Computed values

crystal; case; theory; remark; E_VBM − E_vac for the upper half of the slab [eV]; CBM of the slab's upper half vs. vacuum [eV]
AlN(0001) with F:Al(top) = 3:4 after 1.0 HF per nm² have adsorbed; periodic surface cell, 1.00 nm² in area; HSE06//r2SCAN+rVV10; "a rebuilt layer, which a real surface needn't reach; the polar slab has an unscreened field"; -9.62; -3.89
fluorinated rutile GeO2(110), with 5.6 terminal F and 5.6 bridging F per nm²; 1.07 nm² cell; HSE06//r2SCAN+rVV10; sensitive to the slab's thickness; -10.74; -6.68
initially bare hexagonal La2O3(0001), after replacing 5.8 O per nm² by 2 Cl each; 1.20 nm² cell; HSE06//r2SCAN+rVV10; a rebuilt layer, which a real surface needn't reach; -7.86; -2.28
4H-SiC(11-20) with 3.7 F per nm² adsorbed onto the initially bare surface; periodic surface cell, 1.07 nm² in area; r2SCAN+rVV10; this method missed its lab check on level shifts; -6.52; -5.43
hydroxylated monoclinic ZrO2(001) with a bridging OH coverage of 7.5 per nm², in which 3.7 OH per nm² have been replaced by Cl; periodic surface cell, 1.07 nm² in area; r2SCAN+rVV10; -; -7.55; -3.56
tetragonal SrTiO3(001) with a SrO top layer, initially bare, after 5.0 HCl per nm² are adsorbed; periodic surface cell, 1.21 nm² in area; r2SCAN+rVV10; a rebuilt layer, which a real surface needn't reach; -6.48; -4.01
Al2O3 (amorphous, initially bare) after HBr adsorption to a surface coverage of 9.9 per square nanometer; periodic surface cell, 1.11 nm² in area; HSE06//r2SCAN+rVV10; "a rebuilt layer, which a real surface needn't reach; one patch of a glass that a learned potential made"; -8.16; -3.39
HF-covered fluorinated anatase TiO2(001) (4.7 terminal F and 1.6 adsorbed HF per nm²); periodic surface cell, 1.28 nm² in area; HSE06//r2SCAN+rVV10; a rebuilt layer, which a real surface needn't reach; -9.10; -5.18
H-terminated Ge(110) (one H per top Ge atom) with 8.8 H per nm² additionally adsorbed; periodic surface cell, 1.36 nm² in area; HSE06//r2SCAN+rVV10; "a rebuilt layer, which a real surface needn't reach; r2SCAN+rVV10 missed its lab check on level shifts"; -5.35; -3.08
I-adsorbed InP(110) (θ = 4.1 I/nm², initially adsorbate-free surface); periodic surface cell, 1.47 nm² in area; HSE06//r2SCAN+rVV10; "a rebuilt layer, which a real surface needn't reach; r2SCAN+rVV10 missed its lab check on level shifts"; -5.99; -4.66